Calculated properties

Within MACE-MPA-0 (machine-learned potential), Hf2LiNi3Al2 (P3m1, #156) is found to have an E_f of -0.5 eV/atom.
SiTe (C2) was studied in r²SCAN+D3(BJ), where its computed band gap Eg equals 0.6 eV. As measured, SiTe (amorphous) has an optical gap of 1.24 eV (mobility edge to mobility edge transition, pump-probe reflectivity).
Within GGA-PBEsol, CdScAlS2Te2 (C2, #5) is found to have a mean atomic volume of 29 Å³/atom.
RbMnBi (P4/nmm) was studied in rev-vdW-DF2, where its net magnetization equals 0.0 μB/atom.
Hf5Ru3 (P4/mmm) was studied in r²SCAN-L, where its E_f equals -0.6 eV/atom.
PbSnSeTe (P4mm, #99) (+1.5% uniaxial strain along [001]) was studied in PET-MAD-S 1.6 (machine-learned potential), where its mean atomic volume equals 32 Å³/atom.
Nb3Ru4Al (R-3m, #166) was studied in HSE06 hybrid DFT (remark: doubtful: the average over energy may be far from the value at the Fermi level itself, and can even change the other way), where its D(E) averaged from about 0.2 eV below to about 0.2 eV above EF equals 0.527 states/eV per atom.
Ga6As3P2Sb (Cm, #8) (+1% uniaxial strain along [001]) was studied in r2SCAN meta-GGA, where its maximum first-shell bond length around arsenic equals 2.601 Å and its average lateral strain equals -0.217 %.
Within optB88-vdW, ordered W0.5Mo0.5P1.25As0.75 (Cm, #8) (at 3 GPa) is found to have a computed band gap Eg of 0.0 eV.
Ru2CuAl4 (R-3m, #166) was studied in SevenNet-0 (machine-learned potential), where its Hill shear modulus equals 41.33 GPa, its aggregate Young's modulus Y (VRH) equals 113.7 GPa, its elastic constant C11 equals 231.5 GPa, its elastic constant C12 equals 139.7 GPa, its elastic constant C13 equals 105.7 GPa and its elastic constant C33 equals 208.3 GPa.
Within r²SCAN+D3(BJ), C26H16 (P-1, #2) (at 0.5 GPa) is found to have a frequency of the lowest Γ-point optical mode (negative values denote imaginary frequencies) of 52.70 cm^-1.
Within GGA-PBEsol, MnV4Co2Pd (I4/mmm) is found to have a frequency of the lowest Γ-point optical mode (negative values denote imaginary frequencies) of -118.2 cm^-1.